DFT results

the gas-phase reaction CH3CHNH → CH3CN + H2 / r2SCAN-D4//PBE0-D3(BJ) (remark: not checked against measurements) / reaction enthalpy at 298 K 46.6 kJ/mol
bare Ru(0001) slab, reaction [C4H9S]* + HfCp(NMe2)3 → NMe2* + [C4H9S]Hf(C5H5)(NMe2)2 (HfCp(NMe2)3 = (cyclopentadienyl)tris(dimethylamido)hafnium) at a full inhibitor layer of butanethiol (bound by BuSH → C4H9S* + ½ H2; 5.7 per nm²), 1.57 nm² cell / r2SCAN+rVV10 (remark: not checked against measurements; a structure isn't fully relaxed; a surface atom is drawn up, over an unknown barrier; an inhibitor lifts off the surface, over an unknown barrier; from a constrained structure, not a true saddle) / transition-state energy (relative to the separated reactants) 5.76 eV / activation barrier (from the adsorbed state) 6.46 eV
amorphous Si3N4 with 4.3 NH2 and 4.3 NH per nm², reaction [C11H19O2]* + Mo(CO)6 → [C11H19O2]Mo(CO)5* + CO at a full inhibitor layer of 2,2,6,6-tetramethyl-3,5-heptanedione (enol) (bound by Hthd + NH2* → C11H19O2* + NH3; 1.7 per nm²), 1.16 nm² cell / HSE06-D3(BJ)//r2SCAN+rVV10 (remark: not checked against measurements; its edge-sharing tetrahedra may be unusually reactive; one patch of a glass that a learned potential made; the slab has a lower form) / transition-state energy (relative to the separated reactants) 1.61 eV / activation barrier (from the adsorbed state) 2.06 eV / reaction energy (from the separated reactants to the adsorbed products) 1.19 eV / reaction energy (from the separated reactants to the separated products) 1.21 eV
electron-attachment-induced cleavage of vapor-phase WCl4Br into neutral WCl4 and the atomic bromine anion / ωB97M-V//ωB97X-D3(BJ) (remark: not checked against measurements) / thermochemical threshold energy at 0 K -1.30 eV
a single Mo adatom on W(110) with Ni in a quarter of its top layer / r2SCAN+rVV10 (remark: not checked against measurements; the added element's arrangement is assumed) / hopping diffusion barrier in the easiest direction 1.276 eV / barrier for exchange with a surface atom 1.588 eV
In-Ga-Zn oxide (amorphous, 2:1:3 metal atomic ratio), O atom (neighbours Zn at 1.94 Å (which has 4 O), Zn at 1.98 Å (4 O), Zn at 1.98 Å (4 O), Zn at 2.07 Å (4 O); 2.52 Å from the defect) at interstitial H (charge 0; as H on metal; nearest metals Zn at 1.7 Å, Zn at 1.8 Å, Zn at 2.1 Å, Zn at 3.5 Å and Ga at 3.5 Å) / LAK on r2SCAN geometries (remark: a learned potential made the glass; the structure isn't a minimum in HSE06; this form is never the stable one in HSE06) / net s spin on the atom (in its PAW sphere) 0.003 electrons / net p spin on the atom (in its PAW sphere) 0.125 electrons
anatase-phase GeO2, stress-free, space group I41/amd, the ideal anatase cell's axes a ≤ b / LDA (remark: this method missed its lab check) / lattice constant a 3.686 Å / lattice constant b 3.686 Å / lattice constant c 9.035 Å / volume per formula unit 30.69 Å³
model native oxide of Mo: a-MoO3, 4.1 OH nm⁻², reaction [C2H5O]* + MoCl5 → Cl* + [C2H5O]MoCl4 at a full inhibitor layer of ethanol (bound by EtOH + OH* → C2H5O* + H2O; 3.4 per nm²), 1.46 nm² cell / rev-vdW-DF2//r2SCAN+rVV10 (remark: not checked against measurements; one patch of a glass that a learned potential made) / reaction energy (from the separated reactants to the separated products) -0.20 eV
gas-phase ligand exchange between SiH(CH3)3 and AlCl3 to form SiHCl(CH3)2 and Al(CH3)Cl2 / ωB97X-D3(BJ) / activation entropy at 298 K and 1 bar (from separated reactants, singlet path) -166.1 J/(mol K) / zero-point contribution to the activation enthalpy (from separated reactants, singlet path) 3.6 kJ/mol
non-crystalline SiCN hydrogenated to 39 at.% H (cell formula Si36N22C28H54), reaction Si-N + H2O → Si-OH + H-N of one molecule with one Si-N bond, at one 1.72 Å bond picked as typical, with the attacked Si bonded to 3 N and 1 C, and the leaving N to 1 H and 2 Si at angles of 118° and 128° to the bond / PBE0-D3(BJ) on r2SCAN+rVV10 geometries (remark: the same calculation in r2SCAN+rVV10 missed its lab check on reaction energies; the glass is a bond-switching model) / reaction energy (from the free gas and the empty glass, negative if favourable) 0.55 eV
gaseous P(CF3)3⁻, doublet, anion of: tris(trifluoromethyl)phosphine / ωB97X-D3(BJ) / Hirshfeld charge on the P atom -0.14 e / least positive Hirshfeld charge on one trifluoromethyl ligand -0.32 e / most positive Hirshfeld charge on one trifluoromethyl ligand -0.23 e / Hirshfeld spin population on the P atom 0.52 / lowest Hirshfeld spin population on one trifluoromethyl ligand 0.03 / highest Hirshfeld spin population on one trifluoromethyl ligand 0.23
α-cristobalite SiO2(101) with 4.9 single silanols per nm², C atom (in CH4GaO; bonded to 3 H and Ga) of the adsorbed product of the step O-GaMe2* + H2O → O-GaMe(OH)* + CH4 (earlier: GaMe3 binds at O-H and loses Me as CH4), coverage 0.61 per nm² / r2SCAN ΔSCF on r2SCAN+rVV10 geometries (remark: its lab check passed, but had no case like this; the product may have lower forms) / core-level C 1s binding energy (from the vacuum level of the adsorbate-free surface, calibrated to one measured line) 290.01 eV
Al-Ta compound Al3Ta (I4/mmm, #139), D022 structure / PBEsol + defect scattering theory (remark: not checked against measurements; only the initial slope, as a whole at.% may add far less; spin-orbit coupling would change it) / residual resistivity per at.% of excess Al (dilute limit, with Ta vacancy as the compensating defect) 97.9 μΩ cm
surface reaction MoO2I2* + Si* ⟶ MoO2I* + SiI* on the Mo(110) slab / optB88-vdW//rev-vdW-DF2 (remark: the same calculation in rev-vdW-DF2 missed its lab check) / activation barrier from the separately adsorbed reactants 1.37 eV
Si3N4 on Si(001), N atom (bonded to 3 Si at 1.68 to 1.87 Å; 0.0 Å from the defect's centre; 0.7 Å into the Si from the interface) at an N dangling bond (backed by two Si) (charge +1; 0.7 Å into the Si from the interface) in a stack / r2SCAN ΔSCF on HSE06 geometries (remark: atoms' shifts narrowly missed their lab check; one small model of the interface) / core-level N 1s binding-energy shift (relative to the same atom without the defect) -0.01 eV
amorphous indium gallium oxide with an atomic In:Ga ratio of 3:1, In atom (bonded to 6 O at 2.04 to 2.29 Å), defect-free, quenched sample 1 / HSE06 on r2SCAN geometries (remark: such values missed their lab check, which had only other elements; a learned potential made the glass) / quadrupole coupling C_Q of ¹¹⁵In -218 MHz
orthorhombic (Pca2_1) ZrO2(001) ferroelectric capacitor with Ti-terminated TiN(111) electrodes at zero bias, 8 cation planes thick, rock-salt TiN strained to fit the film, abrupt single-domain model, polarization counted from cubic fluorite / TASK on r2SCAN+rVV10 geometries (remark: the same calculation in r2SCAN+rVV10 missed its lab check; a band edge is near the Fermi level in r2SCAN+rVV10, so carriers may spill into the film; includes any change in the interface's bonding) / change in the electron barrier on polarization switching (pointing away from the electrode minus toward it) 0.85 eV
hydrogen-passivated silicon (110) surface outside the reaction site, reaction SiH3CH3(g) → SiH2CH3* + H* (dissociative adsorption) at two bonded surface atoms (bare Si and bare Si), 1.25 nm² cell / HSE06-D3(BJ)//r2SCAN+rVV10 with a ωB97M-V cluster correction (remark: not checked against measurements) / adsorption energy before reaction (negative if bound) -0.55 eV / reaction energy (from the separated reactants to the product) -2.41 eV
monoclinic (P21/c) ZrO2 with Al on 6.25% of the cation sites and compensating vacancies on 1.56% of the O sites, clamped to the polar phase's (001) plane at -1% biaxial strain, in its own lowest orientation, one quasi-random Zr30Al2O63 cell / HSE06 on r2SCAN+rVV10 geometries (remark: not checked against measurements) / energy relative to the polar Pca21 film -43.1 meV per formula unit
CaNiN (calcium nickel nitride) (P4_2/mmc, #131), r2SCAN structure / LAK / product ρλ of resistivity and mean free path (constant mean free path, along a) 9.38 ×10⁻¹⁶ Ω m² / product ρλ of resistivity and mean free path (constant mean free path, along c) 367 ×10⁻¹⁶ Ω m² / product ρλ of resistivity and mean free path (constant mean free path, from the conductivity's mean over directions) 13.9 ×10⁻¹⁶ Ω m²
CdS (cadmium sulfide) (P6_3mc, #186), Be solute atom at an Cd lattice site near the I2 SF on (0001), charge 0 / r²SCAN / Bader charge of Be (on the site nearest the fault plane) 1.69 e / distance from Be to its nearest atom (on the site nearest the fault plane) 2.179 Å / Bader charge of Be (far from the fault) 1.69 e / distance from Be to its nearest atom (far from the fault) 2.187 Å / relaxation volume (far from the fault) -27.9 Å³
dissociative electron ionisation of an isolated SbI3 molecule giving neutral SbI2, I⁺ and 2 outgoing electrons / B2GP-PLYP-D3(BJ)//ωB97X-D3(BJ) (remark: not checked against measurements) / thermochemical threshold energy at 0 K 12.35 eV
gaseous Ru(CO)3(thf), name: tricarbonyl(tetrahydrofuran)ruthenium / ωB97M-V//ωB97X-D3(BJ) / Ru 4d share of the orbital emptied by vertical ionization 76 % / Ru 5s share of the orbital emptied by vertical ionization 8 % / C 2p share of the orbital emptied by vertical ionization 7 % / O 2p share of the orbital emptied by vertical ionization 6 % / root-mean-square radius of the orbital emptied by vertical ionization 1.4 Å
amorphous InGaZnO4 (a-InGaZnO4), O atom (bonded to 2 In, 1 Ga and 1 Zn; 2.78 Å from the defect) at an O vacancy holding one H (charge +1; as H on metal; the missing O was bonded to 3 In and 1 Zn; nearest metals Zn at 1.8 Å, In at 2.2 Å, In at 2.3 Å, In at 2.5 Å and Zn at 3.0 Å) / LAK on r2SCAN geometries (remark: such values missed their lab check; a learned potential made the glass) / quadrupole coupling C_Q of ¹⁷O 1.78 MHz
surface reaction SiCH3* + H* → CH4* + Si* on the Si-terminated NiSi2(111) surface / optB88-vdW//rev-vdW-DF2 (remark: the same calculation in rev-vdW-DF2 missed its lab check) / activation barrier from the separately adsorbed reactants 1.92 eV
Al-Sc compound Al3Sc (Pm-3m, #221), N_i diffusion / PBEsol + harmonic transition-state theory on rescaled r2SCAN geometries and vibrations (remark: not checked against measurements) / log10 of the diffusivity in m²/s (100 °C) -21.4 / log10 of the diffusivity in m²/s (400 °C) -14.7 / log10 of the diffusivity in m²/s (800 °C) -11.6 / activation energy of diffusion (Arrhenius slope at 400 °C) 1.11 eV / log10 of the diffusion prefactor D0 in m²/s (400 °C) -6.4
isolated neutral He–Ba diatomic system, lowest electronic state found, spin-unrestricted / scalar-relativistic r2SCAN / net number of unpaired spins (0.4 Å apart) 0.00 / net number of unpaired spins (0.45 Å apart) 0.00 / net number of unpaired spins (0.7 Å apart) 2 / net number of unpaired spins (0.8 Å apart) 2 / net number of unpaired spins (0.9 Å apart) 2 / net number of unpaired spins (1 Å apart) 2
In-Ga-Zn oxide (amorphous, 5:1:3 metal atomic ratio), Zn atom (bonded to 4 O; 2.26 Å from the defect) at interstitial H (charge -1; as a hydroxyl; nearest metals Zn at 2.3 Å, Zn at 2.6 Å, Zn at 2.6 Å, In at 2.7 Å and Ga at 3.0 Å) / r²SCAN (remark: such values missed their lab check; a learned potential made the glass; it may ionize in a larger cell; metals trap two of the electrons, and in HSE06 such forms are almost never as stable as charge +1) / quadrupole coupling C_Q of ⁶⁷Zn -27.9 MHz / field-gradient asymmetry η 0.55
gas-phase dissociative ionization e⁻ + iPr → C3H6⁺ + H + 2 e⁻, parent molecule: isopropyl radical / CCSD(T)//ωB97X-D3(BJ) (remark: not checked against measurements) / thermochemical threshold energy at 0 K 11.19 eV
amorphous indium zinc oxide with an atomic In:Zn ratio of 1:5, Zn atom (bonded to 4 O; 3.67 Å from the defect) at an O vacancy holding one H (charge +1; as H on metal; the missing O was bonded to 3 In; nearest metals In at 2.1 Å, In at 2.2 Å, In at 2.9 Å, In at 3.5 Å and Zn at 3.6 Å) / HSE06 on r2SCAN geometries (remark: such values missed their lab check; a learned potential made the glass) / quadrupole coupling C_Q of ⁶⁷Zn 24.0 MHz
hydroxylated anatase TiO2(001) at a terminal OH coverage of 4.7 nm⁻², Ti atom (in C9H21O3Ti; bonded to 3 O, and to 2 O of the surface) of the adsorbed product of the step O-H* + Ti(OiPr)4 → O-Ti(OiPr)3* + iPrOH, coverage 0.78 per nm² / r2SCAN on r2SCAN+rVV10 geometries (remark: the real surface's full reconstruction is left out; the product may have lower forms) / Bader charge of Ti (ground state) 2.26 e / Bader charge of Ti (with the core hole, counting its charge) 2.06 e / adsorbate's gain of Bader electrons with the core hole (which overstates the charge transfer) 0.33
bare Cu(111), one impact of a neutral 5 eV H atom, incident along the normal, aimed at a point 0.1 Å from the highest Cu atom, on a line that passes 0.10 Å from Cu at the top and 1.36 Å from Cu 2.1 Å below the top, slab at 0 K / r2SCAN molecular dynamics (remark: not checked against measurements; the total energy wasn't well conserved; one trajectory, not a mean; leaves out the loss to the electrons, which may be larger) / kinetic energy of the reflected H 4.69 eV / share of its energy that the reflected H keeps 93.8 %